{"formula": "SnMgAg₂S₄", "sg": "#111", "case": "neutral Sn-site vacancy (VSn), Sn-rich limit", "xc": "DFT-r2SCAN", "E_form [eV]": 4.6}